Calculations on KLiBaH4 (Cmcm) with r2SCAN shifted to the HSE06 gap yield a static refractive index n(0) of 1.83, an ε∞ of 3.34, a refractive index at 589 nm of 1.89, an optical birefringence (λ → ∞) of 0.022, a Δn(589 nm) of 0.026 and a Vd of 19. With DFT (r2SCAN), we obtain for LaAgAs2 (Fmm2) a Fermi-level density of states of 0.18 per eV per atom.